First-principles data

Calculations on MnCo3 (Pm-3m) with DFT (r2SCAN) (remark: doubtful) yield a volume of 11.7 Å³ per atom.

Calculations on FeNi3Si8 (Cmmm) with DFT-PBEsol yield a volume of 12.8 Å³ per atom.

With PBE+D3(BJ), we obtain for TaMo3S6Se2 (Imm2) (-2% strain applied along the [100] axis) a lattice constant a of 3.161 Å, a lattice constant b of 24.32 Å, a lattice constant c of 5.606 Å, a density of 6.312 g/cm³, a mean distance to the nearest neighbour of 2.424 Å and a shortest distance from S to its first shell of neighbours of 2.390 Å.

Calculations on ZrSn3Se8 (P-3m1) with rev-vdW-DF2 yield a calculated smallest direct gap of 0.777 eV.